First-principles data

Ag<sub>7</sub>Au<sub>3</sub>Sn (P3m1)
functional: r²SCAN
formation energy from the elements: 0.0 eV/atom

YNiB<sub>4</sub> (Cmmm)
functional: r²SCAN
formation energy from the elements: -0.6 eV/atom

LiFe<sub>2</sub>Br<sub>6</sub> (C2/c)
functional: r2SCAN+U+rVV10
formation energy from the elements: -0.9 eV/atom

Lu<sub>5</sub>Y<sub>11</sub>O<sub>24</sub> (P1)
functional: r²SCAN
formation energy from the elements: -3.9 eV/atom

TlReF<sub>6</sub> (C2/m)
functional: r²SCAN
formation energy from the elements: -2.3 eV/atom

Tl<sub>2</sub>ZnGeCl<sub>6</sub> (R-3)
functional: r2SCAN+rVV10
formation energy from the elements: -1.2 eV/atom

MnCuAu<sub>4</sub> (P4/mmm)
functional: r²SCAN
formation energy from the elements: -0.1 eV/atom

Sr<sub>8</sub>In<sub>3</sub> (P-1)
functional: r²SCAN
formation energy from the elements: -0.4 eV/atom